Simulation summary

Formula	Symmetry	Theory	Theoretical widest gap in the density of states around E_F [eV]	Theoretical energy gap between occupied and unoccupied states [eV]
MgPbSe2	P-1	HSE06 hybrid DFT	1.221	1.221